Computed values

According to PET-OMAD-S (machine-learned potential), hexagonal C2GeNb4Sb in P-6m2, No. 187 has a formation energy of -0.56 eV/atom.
At the RPA@r²SCAN level, rhombohedral Sn2Te3 in R-3m, No. 166 shows a formation energy of -0.20 eV/atom.